Calculated properties

When a surface Rh atom (bonded to H and 9 Rh; level with the adsorbate-free surface's top heavy atom; one of 3 alike) beside the adsorbed product of the step Et* → CH2=CH2* + H* (earlier: Et is adsorbed alone) on bare Rh(111) surface (coverage 1.01 per nm²) is calculated with RPBE ΔSCF on r2SCAN+rVV10 geometries (remark: the product may have lower forms), the Rh 3d5/2 core-level binding energy relative to EF (calibrated against one experimental peak) is 306.77 eV and the Rh 3d5/2 BE shift from the substrate signal is -0.45 eV.